Calculated properties

## Cs3Sc2ZrTe6 [C2/m]
r2SCAN+rVV10 results
heat of formation: -1.37 eV atom⁻¹

## AgPtScO4 [Imma]
r2SCAN meta-GGA results
heat of formation: -1.63 eV atom⁻¹

## NaTl2NpTe4 [P2/m]
r2SCAN+rVV10 results
heat of formation: -0.73 eV atom⁻¹

## NdScGe [I4/mmm]
r2SCAN meta-GGA results
heat of formation: -0.84 eV atom⁻¹